HSE06@PBE predicts that a two-dimensional crystal of Al2SeTe (space group R3m) (3 layers thick) (remark: doubtful) has an ionisation energy of 5.25 eV.
HSE predicts that the (001) surface of alpha-cristobalite SiO2 (space group P41212) (8.9 Å film) has an ionisation energy of 9.38 eV. In experiments on SiO2 (amorphous), the ionisation energy is 9.4 eV.